Calculations on a Si atom (bonded to 4 O at 1.61 to 1.65 Å; 2.6 Å from the defect's centre; 1.2 Å into the amorphous SiO2 from the interface) at an O vacancy (charge +2; 0.6 Å into the amorphous SiO2 from the interface) in a stack of m-HfO₂(001)/a-SiO₂ heterostructure with HSE06 ΔSCF (remark: atoms' shifts narrowly missed their lab check; one small model of the interface; the frozen core made Si's shifts 12% too large in test molecules) yield a ΔBE(Si 2p) vs. the interior mean of defect-free amorphous SiO₂ of 0.39 eV.